Calculated properties

calcium magnesium selenide (CaMg₂Se₃) (Immm); PET-OMAD-S (machine-learned potential); arithmetic mean of the Voigt and Reuss shear moduli 36.81 GPa; isotropic Young's modulus in the Voigt–Reuss–Hill (VRH) scheme 91.44 GPa; ν_VRH 0.242; polycrystalline longitudinal elastic wave velocity vl 5.128 km s⁻¹; polycrystalline transverse sound velocity 2.991 km s⁻¹; Debye temperature (elastic) 353.0 K
tantalum selenide (Ta₃Se₂) (I4/mmm); vdW-DF-cx; electronic density of states near the Fermi level (within about 0.2 eV) 0.444 states/eV per atom
praseodymium nickel silicide (PrNiSi) (P4/nmm); PBEsol; magnetic moment 0.79 μ_B/atom
AgCuSc2S4 (I-42m); SevenNet-l3i5 (machine-learned potential) (remark: without LO-TO splitting); highest Γ-point phonon frequency 295 cm-1
LaSH (P6̄m2); WC; volume 17.7 Å³/atom
barium calcium zinc oxide (BaCa₂ZnO₄) (Cmmm); GW (G0W0@r2SCAN); computed band gap 3.92 eV
Ti₂MoC₂Si (P3m1); LDA; computed band gap 0.00 eV
intermetallic Ta₄MnCo (I422); HSE06 (remark: without LO-TO splitting); highest Γ-point phonon frequency 360 cm-1